Simulation summary

r2SCAN-D4//ωB97X-D3(BJ) predicts that the gas-phase dissociation AlMe(PH3) → Al(PH3) + CH3 (remark: not checked against measurements) has a bond strength (BDE, 0 K) of 2.49 eV. ωB97M-V/SMD//B3LYP-D4 predicts that the aqueous cleavage of the Si-Si bond of SiF2-Si on an edge of a ten-atom cage cut from silicon and capped with H, as on a (100) face (a cluster model of silicon) by HF2⁻ (3 further explicit waters, etchant at 1 mol/L, associative path) (remark: this method missed its lab check; the change with temperature is unreliable; rough, as its top isn't a saddle) has a ΔG‡(80 °C, largest rise from reactants or any earlier minimum) of 45.9 kJ/mol and a log10 of the reaction rate per bond in 1/s from the Eyring equation at 80 °C with 1 M etchant of 6.1. ωB97M-V//ωB97X-D3(BJ) gives Co(CO)3⁺ → Co(CO)2⁺ + CO (gas phase) (remark: not checked against measurements; unsure, as CCSD(T) disagrees) a dissociation energy D_0 of 0.93 eV. RPBE ΔSCF on r2SCAN+rVV10 geometries predicts that a Mo atom (in Cl4Mo; bonded to 4 Cl, and to 2 Ru and Al of the surface) of reacted MoCl5 (split into Cl4Mo (on Al and Ru) and Cl (on Al and Ru)) on bare RuAl(110) (coverage 1.00 per nm²) (remark: not checked against measurements; other products may be lower; about the mean of a spin-split line; less sure for a transition metal in a compound) has a Mo 3d5/2 core-level shift vs. Mo bonded to 6 C in gaseous molybdenum hexacarbonyl (adsorbate-free surface work function added) of -1.81 eV. r²SCAN gives tungsten silicide [I4/mmm] (C11b lattice, shear plane (110), shear direction [1-11], 8 GPa isotropic pressure maintained, all other σij relaxed, σ and ε taken from the pressurized state) a ΔH_strain at 1.4% shear strain of 1.8 meV per atom, a ΔH_strain at 3.5% shear strain of 10.9 meV per atom, a ΔH_strain at 7% shear strain of 43.1 meV per atom, a ΔH_strain at 10.5% shear strain of 94.8 meV per atom, a ΔH_strain at 14% shear strain of 162.8 meV per atom and a ΔH_strain at 17.5% shear strain of 243.6 meV per atom. LC-ωPBE-D3(BJ)/SMD//B3LYP-D4 predicts that H3O⁺-mediated Si–N bond hydrolysis in Si(CH2SiH3)(OH)2–NHSiH3 (SiCN cluster model) in aqueous solution (3 additional explicit H₂O, etchant at 1 mol L⁻¹, alternative pathway (associative) rather than the lowest found) (remark: this method missed its lab check; ωB97M-V's Si-N barriers are far below those from measured etch rates) has a ΔG‡(25 °C, largest rise from reactants or any earlier minimum) of 49.4 kJ/mol. PBE0-D3(BJ)//ωB97X-D3(BJ) predicts that gaseous SOI2 (name: diiodooxosulfur) (remark: not checked against measurements) has an ionization energy without geometry relaxation of 9.49 eV, an IE_ad (rearranged cation structure) of 9.18 eV, an electron affinity at the fixed neutral geometry of 1.72 eV, an adiabatic EA of 2.91 eV and an E(neutral) − E(anion) at the anion's equilibrium geometry of 4.10 eV. r2SCAN ΔSCF on r2SCAN+rVV10 geometries gives a C atom (bonded to 2 C and O) of intact adsorbed acetylacetone (enol) on bare monoclinic HfO2(001) (coverage 0.95 per nm²) (remark: not checked against measurements; the surface is metastable, as it has a lower form; at best metastable, as a reacted form is lower; a bond of the surface opens) a ΔBE(C 1s) vs. C bound to O and 2 C in Hacac(g), with bonds of 1.31, 1.38 and 1.49 Å to heavy atoms of -1.04 eV, an initial-state part of the C 1s shift (relative to C bonded to O and 2 C in gaseous Hacac, 1.31, 1.38 and 1.49 Å from its heavy neighbours) of 0.13 eV and a final-state (screening) part of the C 1s shift (relative to C bonded to O and 2 C in gaseous Hacac, 1.31, 1.38 and 1.49 Å from its heavy neighbours) of -1.17 eV. optB88-vdW//rev-vdW-DF2 predicts that the reaction PO* → O* + P* on Si-terminated PtSi(011) (axes b < a < c) (remark: the same calculation in rev-vdW-DF2 missed its lab check) has a reaction barrier measured from the adsorbed reactant of 0.99 eV. HSE06 + a hydrogenic model with r2SCAN's band mass gives interstitial Al in wurtzite CdS [P63mc] (remark: a lower state may be missing; the guest may have taken a host atom's site; this method missed its lab check) a (+1/0) charge transition level above the VBM of 2.20 eV and a (+1/0) charge transition level below the CBM of 0.03 eV. harmonic transition-state theory on RPBE//rev-vdW-DF2 predicts that the conversion of adsorbed AlH(CH3)2I and adsorbed TiI3 into adsorbed Al(CH3)2I and adsorbed TiHI3 on Al-terminated Al3Ti(110) (remark: a bond is so stretched that an adsorbate may be little more than its pieces; the saddle is only one stage's, and another may be higher; the barrier may be far too high, as the path may not begin at the reactant's lowest pose; DFT didn't follow the whole path) has a log₁₀(k1/s⁻¹), forward step, per site with θ = 1 for each adsorbed reactant, T = 200 °C of 7.4, a log₁₀(k1/s⁻¹), forward step, per site with θ = 1 for each adsorbed reactant, T = 300 °C of 8.3 and a log₁₀(k1/s⁻¹), forward step, per site with θ = 1 for each adsorbed reactant, T = 400 °C of 8.9. DLPNO-CCSD(T)/CBS//B3LYP-D4 plus ωB97M-V/SMD solvation gives the aqueous reaction HF + Si(OH)(CH2SiH3)3 → SiH3(CH3) + SiF(OH)(CH2SiH3)2 (undissociated molecules at 1 mol/L in pure water, no explicit solvent) (remark: checked against only a few measurements; the continuum hydrates HF too weakly) a free-energy change ΔG from reactants to products at 25 °C of -136.3 kJ/mol. harmonic transition-state theory on RPBE//rev-vdW-DF2 gives the surface dissociation step H2(ad) → 2 H(ad) on iridium(111) with a pre-existing iodine coverage of 6.8 atoms per nm² (A = 1.03 nm²) (remark: getting through the layer probably has a higher barrier; no saddle was found on the path) a log10 kb (s⁻¹ per site, unit coverages) at 300 °C of 12.3 and a log10 of the reactive sticking probability at 300 °C, assuming no blocking by the layer of -5.6. r2SCAN ΔSCF on r2SCAN+rVV10 geometries gives a surface Si atom (bonded to H and 2 Si, and to Cl of the adsorbate; level with the adsorbate-free surface's top heavy atom) beside reacted GaCl3 (inserted into a surface Si-Si bond) on hydrogen-passivated Si(100)-2×1 surface with a single H on every dimer atom (at a coverage of 0.85/nm²) (remark: its lab check passed, but had no case like this; other products may be lower) a BE(Si 2p3/2) relative to E_vac of the surface prior to adsorption (single-line experimental calibration) of 105.20 eV, a Si 2p3/2 relative binding energy (substrate line set to zero) of 1.35 eV, a Si 2p3/2 CLS in the initial-state approximation, relative to the substrate peak of 0.93 eV and a core-hole screening contribution to the Si 2p3/2 BE shift relative to the substrate signal of 0.42 eV. LAK on r2SCAN geometries predicts that an O atom (bonded to 1 In and 2 Zn; 3.50 Å from the defect) at interstitial H (charge -1; as H on metal; nearest metals Zn at 1.6 Å, Zn at 1.7 Å, Zn at 2.5 Å, Zn at 2.9 Å and Zn at 3.1 Å) in a-InGaZnO4 at a low density of 5.53 g/cm³ (remark: such values missed their lab check; a learned potential made the glass; usually not the lowest form at this charge; includes a lasting rearrangement of the glass) has a C_Q(¹⁷O) of 4.45 MHz. ωB97M-V//ωB97X-D3(BJ) gives the gas-phase dissociative electron attachment e⁻ + GaMe2(OSiH3) → GaMe2⁻ + SiH3O (remark: not checked against measurements) an Eth (thermochemical, 0 K) of 3.90 eV. transition-state theory on r2SCAN+rVV10 gives the reaction As-Se + H2O → As-OH + H-Se of one molecule with one As-Se bond in glassy As2Se3 (at a typical As–Se–As linkage of 98°, breaking bond 2.43 Å, target As bonded to 3 Se, leaving Se to 2 As) (remark: not checked against measurements; a learned potential made the glass; no tunnelling or back reaction) a log10 of the pre-exponential factor in s⁻¹ at 900 °C, including the zero-point contribution of 13.3. r²SCAN gives an O atom (neighbours Ga at 1.84 Å (which has 4 O), Ga at 1.90 Å (4 O), Ga at 2.01 Å (5 O); 3.74 Å from the defect) at interstitial H (charge -1; as H on metal; nearest metals Ga at 1.5 Å, Ga at 1.9 Å, Ga at 2.9 Å, Ga at 3.2 Å and Ga at 3.3 Å) in non-crystalline Ga2O3 (remark: not checked against measurements; a learned potential made the glass; usually not the lowest form at this charge; without the cell's charged background, about 0.2 eV higher per unit of positive charge; with the core hole its sign may differ) an initial-state O 1s core-level shift (CLS) from the mean O binding energy in the defect-free film of 0.08 eV and an O 1s binding energy shift in the initial-state approximation, relative to the same atom without the defect of -0.83 eV. DFT-LDA gives polar Pca2₁ Hf0.5Zr0.5O2 containing Tm on 18.8% of cation sites together with compensating O-site vacancies on 4.69% of O sites (fully relaxed, one Hf13Zr13Tm6O61 special quasirandom structure (SQS), single-domain, x_1 along the long axis and x_3 along P, with P referenced to fluorite) (remark: not checked against measurements; the polar phase is strongly distorted) a 33 component of the piezoelectric strain tensor d of -2.5 pm/V, a 31 component of the piezoelectric strain tensor d of 7.3 pm/V, a 32 component of the piezoelectric strain tensor d of -3.3 pm/V, a 15 component of the piezoelectric strain tensor d of 5.7 pm/V, a 24 component of the piezoelectric strain tensor d of 14.5 pm/V and a piezoelectric strain coefficient d33,f of a laterally clamped film, along c of -1.22 pm/V. GGA-PBEsol gives a coherent rutile TiO2/SnO2 multilayer with periodic (110) stacking (3 and 1 cation planes in turn, stress-free, space group P1, the ideal rutile cell's axes a ≤ b, single domain at 0 K and fixed strain) (remark: the same calculation in r2SCAN+rVV10 missed its lab check; the rutile cell can't hold a distortion that may lower it; the cell is polar, so this may be a frozen ferroelectric's response; undoped rutile TiO2 comes out much too soft) a smallest principal component of the static permittivity tensor of 32.6, an intermediate principal static relative permittivity of 47.7 and a largest eigenvalue of the static dielectric tensor of 336. RPBE on rescaled r2SCAN geometries predicts that a freestanding 1.74-nm-thick (110)-oriented thin film of metallic silver [Fm-3m] (12 monolayers) (remark: not checked against measurements) has an energy per atom relative to the bulk crystal at 0 K of 0.085 eV atom⁻¹ and an excess energy per unit nominal surface area at 0 K of 0.66 J/m2. r2SCAN+rVV10//rev-vdW-DF2 predicts that WH2Cp2 adsorbed on W(110) (remark: the same calculation in rev-vdW-DF2 missed its lab check on binding energies; some starts fell apart, so it may be short-lived) has a harmonic Gibbs free energy of adsorption at 10 Pa and 200 °C of -4.25 eV, a harmonic Gibbs free energy of adsorption at 10 Pa and 300 °C of -3.96 eV and a harmonic Gibbs free energy of adsorption at 10 Pa and 400 °C of -3.68 eV. HSE06 ΔSCF on r2SCAN+rVV10 geometries predicts that a C atom (in a molecule with no bond to the surface; bonded to 2 H, N and C) of intact adsorbed (3-aminopropyl)triethoxysilane on amorphous SiO2 with 4.1 OH groups/nm² (at a coverage of 0.69/nm²) (remark: its lab check passed, but had no case like this; one small patch, and a learned potential made the glass; the surface is metastable, as it has a lower form) has a BE(C 1s) relative to E_vac of the surface prior to adsorption (single-line experimental calibration) of 291.43 eV. r2SCAN on r2SCAN+rVV10 geometries predicts that the reaction Si-C + HCl → Si-Cl + H-C of one molecule with one Si-C bond in amorphous organosilicate dielectric (SiCOH) with a CH2 bridge fraction of 0.25 (model composition Si32C16O48H32) (arithmetic mean across 3 typical bonds) (remark: the same calculation in r2SCAN+rVV10 missed its lab check on reaction energies; the glass is a bond-switching model) has a ΔE_rxn (vs. free molecule + empty glass, negative = favourable) of 0.47 eV. HSE predicts that interstitial Ti in β-MoSi2 [P6222] has a shortest Ti–Si separation, defect charge +2 of 2.20 angstrom and a shortest Ti–Si separation, defect charge 0 of 2.22 angstrom. r²SCAN predicts that a Ga atom (with a share of the trapped electrons; neighbours O at 1.81, 1.87 and 1.93 Å; nearest metal In at 2.90 Å; 1.49 Å from the defect) at an O vacancy (charge 0; the missing O was bonded to 3 In and 1 Ga; nearest metals Ga at 1.5 Å, In at 1.8 Å, In at 2.3 Å, In at 2.8 Å and In at 3.8 Å) in amorphous oxide with a metal composition of In:Ga:Zn = 4:1:1 (remark: not checked against measurements; a learned potential made the glass; with the core hole its sign may differ) has an initial-state Ga 1s core-level shift (CLS) from the mean Ga binding energy in the defect-free film of 0.32 eV and a Ga 1s binding energy shift in the initial-state approximation, relative to the same atom without the defect of 0.38 eV. one-shot HSE06 on r2SCAN+rVV10 orbitals and geometries predicts that a free-standing (100) film of 8 cation layers cut from anatase (I41/amd) TiO2 (2×1 cell, with 10 H2O taken up on each face per 72 Å² cell) (remark: not checked against measurements; some molecules are loosely bound and turn easily; sensitive to the arrangement of H) has an ionisation energy minus that of the adsorbate-free film (taken from the bulk valence band edge, mean of both sides) of -1.02 eV. HSE predicts that tantalum- and nitrogen-doped tetragonal HfO2 (space group P42/nmc) with Ta on 12.5% of the cation sites and N on 6.25% of the anion sites (0 GPa, Hf28Ta4O60N4 quasirandom supercell, single configuration) (remark: not checked against measurements; the tetragonal cell is distorted, and is tetragonal only on average) has an average ion-clamped dielectric constant ε∞ of 4.64. PBE0-D3(BJ)//ωB97X-D3(BJ) predicts that the gas-phase dissociative electron attachment e⁻ + SnMe3(NSi2H6) → SnMe2(NSi2H6) + CH3⁻ (remark: not checked against measurements) has an Eth (thermochemical, 0 K) of 2.95 eV. rev-vdW-DF2 gives cyclo-C(C)CHCHCHCHCH_ads at the Mo(110) surface a net charge of the adsorbed species by Bader analysis of -1.76 e, a ΔΦ (after minus before adsorption) at one adsorbate per 1.12 nm² of -0.46 eV and a top harmonic vibrational frequency of the adsorbed species of 3077 1/cm. r²SCAN predicts that an Al atom occupying a C lattice site in 4H-carborundum (4H polytype, charge +4, Cs symmetry, atom: the defect's Al, with 3 C and 5 Si as neighbours) has an on-site IFC along the stiffest principal axis (rest of the lattice fixed) of 21.3 eV/Å², an on-site IFC (intermediate axis, other atoms fixed) of 17.9 eV/Å² and a self-force constant along the softest principal axis with the rest of the lattice frozen of 6.84 eV/Å². r²SCAN gives the H interstitial at the interface of coherently strained Si0.75Ge0.25 on Si(001) (4.1 Å deep in the Si from interface 1, bonds to 2 Si at charge +1 vs. 1 Si at charge -1) (remark: one site in one model; its depth differs with its charge; the same calculation in HSE06 missed its lab check) an effective correlation energy U_eff at charge state 0 of -0.09 eV.